DFT results

orthorhombic CaEuPb intermetallic (Pnma, orthorhombic)
functional: r2SCAN
atomic volume: 34.2 Å^3/atom

orthorhombic WRu8Pt intermetallic (Amm2, orthorhombic)
functional: r2SCAN
modulus of rigidity: 190 GPa
tensile modulus: 479 GPa

Zr6Rh16Si7 (Fm-3m)
functional: r2SCAN
atomic volume: 14.8 Å^3/atom

tetragonal KUAsS (P4/nmm, tetragonal)
functional: r2SCAN
largest atomic magnetic moment: 1.93 μ_B
magnetisation μ_0M: 0.17 T
magnitude of the spin polarisation P at the Fermi energy: 100 %
magnetic energy difference ΔE = E_other − E_FM (lowest-energy other order): 20 meV per magnetic atom

ScNi2B2 (Cmmm)
functional: r2SCAN
modulus of rigidity: 83 GPa
tensile modulus: 214 GPa

Hf7Ti5Sb4As2 (Immm)
functional: r2SCAN
magnetic moment: 0.00 μB per atom

orthorhombic copper hydroxyfluoride (P2_12_12_1, orthorhombic)
functional: r2SCAN
D_calc: 4.80 g/cm3
E_hull (compound itself excluded from the hull): 5 meV/atom
E_coh per atom: 3.79 eV per atom

monoclinic Si2(CN2)N2 (C2, monoclinic)
functional: r2SCAN+rVV10
calculated lowest direct bandgap: 5.18 eV